Calculated properties

r2SCAN+U run on PbMgF₆ (R3̄) finished: net magnetic moment μ = 0.0 Bohr magnetons per atom
r2SCAN+rVV10 run on Dy₃HgC (Pm3̄m) (remark: 4f moments left out) finished: net magnetic moment μ = 0.2 Bohr magnetons per atom
r2SCAN meta-GGA run on EuMg(CO₃)₂ (R32) (remark: the magnetic order is undecided) finished: net magnetic moment μ = 0.7 Bohr magnetons per atom
r2SCAN meta-GGA run on KNa2BP2 (I4/mmm) finished: net magnetic moment μ = 0.0 Bohr magnetons per atom
r2SCAN meta-GGA run on Sc₂PtIn (Fm3̄m) finished: net magnetic moment μ = 0.0 Bohr magnetons per atom
r2SCANh run on RaTiO₃ (Amm2) finished: net magnetic moment μ = 0.0 Bohr magnetons per atom
DFT (PBE) run on CeB₂C₂ (P4/mbm) finished: net magnetic moment μ = 0.1 Bohr magnetons per atom
DFT (PBE) run on Li₂EuAu₂ (P3̄m1) finished: net magnetic moment μ = 0.0 Bohr magnetons per atom
r2SCAN meta-GGA run on CuMgMn₄Ge₂O₁₂ (P1) (remark: the magnetic order is undecided) finished: net magnetic moment μ = 0.0 Bohr magnetons per atom
r2SCAN+rVV10 run on SiAsO₃F (Pnma) finished: net magnetic moment μ = 0.0 Bohr magnetons per atom
r2SCAN+rVV10 run on NaAuI₂ (P4̄2m) finished: net magnetic moment μ = 0.0 Bohr magnetons per atom
r2SCAN meta-GGA run on CaPb2WO6 (R3) finished: net magnetic moment μ = 0.0 Bohr magnetons per atom
r2SCAN meta-GGA run on GdGa₂ (I4₁/amd) finished: net magnetic moment μ = 0.0 Bohr magnetons per atom
r2SCAN meta-GGA run on Mg₂PtAu₃ (P4/mmm) finished: net magnetic moment μ = 0.0 Bohr magnetons per atom
DFT (PBE) run on CuHS (P2₁2₁2₁) finished: net magnetic moment μ = 0.0 Bohr magnetons per atom
HSE06 hybrid DFT run on Tl₂PtF₆ (P3̄m1) finished: net magnetic moment μ = 0.0 Bohr magnetons per atom
r2SCAN meta-GGA run on LiOsWO₆ (P321) finished: net magnetic moment μ = 0.0 Bohr magnetons per atom
r2SCAN+rVV10 run on Rb₂BeF₄ (Pnma) finished: net magnetic moment μ = 0.0 Bohr magnetons per atom
DFT (PBE) run on LuCuO₂ (P6₃/mmc) finished: net magnetic moment μ = 0.0 Bohr magnetons per atom
HSE06 hybrid DFT run on Li₂CaZrF₈ (I4̄) finished: net magnetic moment μ = 0.0 Bohr magnetons per atom
r2SCAN+rVV10 run on H₃PO₂ (Cmc2₁) finished: net magnetic moment μ = 0.0 Bohr magnetons per atom
HSE06 hybrid DFT run on Ca2LuF7 (Imm2) finished: net magnetic moment μ = 0.0 Bohr magnetons per atom
r2SCAN+U+rVV10 run on Cs₃Mo₂Cl₉ (P6₃/mmc) finished: net magnetic moment μ = 0.0 Bohr magnetons per atom
DFT (PBE) run on Cs2SrMgF6 (Fm-3m) finished: net magnetic moment μ = 0.0 Bohr magnetons per atom